## Mo3Te4Se2 [P3m1, no. 156]
r²SCAN+rVV10 results
mean atomic volume: 24.6 Å³ per atom

## YZr5O12 [P1, no. 1]
DFT-r2SCAN results
mean atomic volume: 11.8 Å³ per atom